| formula | symmetry | case | functional | remark | result |
|---|---|---|---|---|---|
| In2TeS4 | I4/m | (100)-oriented surface, 3.6 Å thick film | GGA-PBEsol | - | specific surface energy 0.45 J/m^2 |
| NiNb4P | P4/mcc | (101)-oriented surface, 5.8 Å thick film | HSE | doubtful: it includes the strain energy of another functional's geometry | specific surface energy 2.47 J/m^2 |
| VTe2H | R3m | neutral H vacancy, 28-atom cell | PBEsol+SOC | - | total magnetic moment per cell 0.996 μ_B; highest spin magnetic moment among all atomic sites 0.309 μ_B; maximum absolute local orbital moment 0.014 μ_B |
| ZnBeMgTe3 | P3m1 | - | MACE-MPA-0 (machine-learned potential) | - | lowest zone-center optical phonon frequency (negative if imaginary) 36.54 1/cm |
| M-yttrium tantalate | C2/c | Sc_{Ta} defect, site fraction 1/4 | MS1 | doubtful: it includes the strain energy of another functional's geometry | energy of substitution 3.24 eV |
| Au2Pd | R-3m | - | HSE | doubtful: it includes the strain energy of another functional's geometry | E_form -0.08 eV atom⁻¹ |
| VNb2TaN4 | P3m1 | Vac_{Nb}[0] defect (site 2 of 2), 32 atoms per supercell, pure elements as reference | optB88-vdW | doubtful: it includes the strain energy of another functional's geometry | E_form 3.53 eV |
| Hf3N | R-3c | Zr_{Hf} defect, site fraction 1/24 | r²SCAN | - | a-axis lattice constant 5.565 Å; c-axis lattice parameter 15.54 Å; average nearest-neighbor distance at the 2-coordinate dopant site 2.263 Å; relative variation of the volume per atom 0.217 % |
| SnSc2As | R-3m | Lu_{Sc} defect, site fraction 1/14 | HSE | - | density of states N(E) averaged over approximately EF ± 0.4 eV 0.292 states/eV per atom |
| Ti4AgAl5 | P4/mmm | (110) surface, 8.0 Å film | r²SCAN | - | avg. NN distance rNN 2.763 Å; distance between the top and bottom atomic planes of the slab 6.343 Å; minimum nearest-neighbour distance 2.745 Å |
| ScLuLa4O9 | Cm | Cl_{O} defect (site 1 of 9), site fraction 1/18 | HSE | - | calculated largest energy gap near the Fermi level 3.587 eV; calculated HOMO-LUMO energy gap ΔEHL 1.433 eV; total magnetic moment per cell 1 μ_B |
| AlNi5 | P-62m | (10-10)-oriented surface, 7.4 Å thick film | HISS | doubtful | WF 4.36 eV |
| SnCdK2S4 | I-42m | - | TASK | - | harmonic mean of the directional hole effective masses 1.296 mₑ |
| MnTiSb | Pnma | (001)-oriented surface, 11.7 Å thick film | r2SCAN+rVV10 | doubtful: the run may have ended in a false, metastable or unconverged electronic or spin state | density of states N(E) averaged over approximately EF ± 0.2 eV 0.528 states/eV per atom; spin polarisation near the Fermi level -39.59 %; highest spin magnetic moment among all atomic sites 4.272 μ_B |
| Ag2KFrTe2 | P-3m1 | Cl_{Te} defect, site fraction 1/8 | GGA-PBEsol | - | energy of substitution 0.38 eV |
| Ni2Co4Fe6Mn3 | P-1 | - | PET-OMat-S (machine-learned potential) | - | vt (polycrystal) 3.167 km s⁻¹; ΘD (elastic) 464.4 K |
| ScAgGa | P63/mmc | (11-20) surface, 6.7 Å film | r2SCAN+rVV10 | - | density of states N(E) averaged over approximately EF ± 0.2 eV 0.838 states/eV per atom |
| La2Co2PbGe3Si2 | C2 | - | r²SCAN | - | E_form -0.47 eV atom⁻¹ |
| Hf2PdSi2 | C2/m | (100) surface, 13.4 Å film | r²SCAN | - | density of states N(E) averaged over approximately EF ± 0.2 eV 0.451 states/eV per atom |
| CuRhIrBa | R3m | (11-20)-oriented surface, 8.7 Å thick film | PET-OMat-S (machine-learned potential) | - | specific surface energy 1.20 J/m^2 |
| InTi8 | I4/mmm | - | BEEF-vdW | doubtful: it includes the strain energy of another functional's geometry | E_form -0.02 eV atom⁻¹ |
| AlMo2Ti | F-43m | - | HSE | - | calculated electronic band gap 0.00 eV |
| MoNb2Si | P4_2/mmc | - | GGA-PBEsol | - | c33 431.2 GPa; c44 105.2 GPa; highest phonon frequency at q = 0 for the cell used in the calculation 308.6 1/cm; Voigt-Reuss-Hill Poisson ratio ν_VRH 0.271; longitudinal sound speed in the polycrystalline material 6.764 km s⁻¹; vt (polycrystal) 3.789 km s⁻¹ |
| Pb2AgClBr4 | C2/m | - | GGA-PBEsol | - | harmonic mean of the directional hole effective masses 1.044 mₑ; GH 13.14 GPa; E_VRH 35.27 GPa; Voigt-Reuss-Hill Poisson ratio ν_VRH 0.342; longitudinal sound speed in the polycrystalline material 2.847 km s⁻¹ |
| ZnCd5S5Te | P3m1 | Ga_{Cd} defect (site 1 of 5), site fraction 1/20 | GGA-PBEsol | doubtful: the moment doesn't fit the electron count, so bands are partly filled on this k-mesh | total magnetic moment per cell 0.555 μ_B; highest spin magnetic moment among all atomic sites 0.061 μ_B |
| GaNi2Hf | Fm-3m | (110)-oriented surface, 8.5 Å thick film | AM05 | - | calculated electronic band gap 0.00 eV |
| WTa7 | P-4m2 | - | MS-B86bl | - | density of states N(E) averaged over approximately EF ± 0.4 eV 1.045 states/eV per atom; alloy formation energy referenced to the Pm-3n phases of tungsten and tantalum 6.525 meV per atom |
| cesium iodate | Pmn2_1 | (110)-oriented surface, 15.0 Å thick film | HSE12s | - | ionization energy 6.71 eV |
| Hf3Mg5 | P4/mmm | - | MS0 | doubtful: it includes the strain energy of another functional's geometry | E_form 0.03 eV atom⁻¹ |
| Ti3Cu4Ge2 | P31m | neutral Cu-on-Ti antisite, 27-atom cell, from the pure elements | BEEF-vdW | doubtful: it includes the strain energy of another functional's geometry | E_form 1.63 eV |
| Y5N | R-3m | (11-20)-oriented surface, 6.9 Å thick film | r2SCAN+SOC | - | WF 2.98 eV |
| TlBaSb | P6_3mc | (10-10)-oriented surface, 8.4 Å thick film | GGA-PBEsol | - | ionization energy 3.18 eV |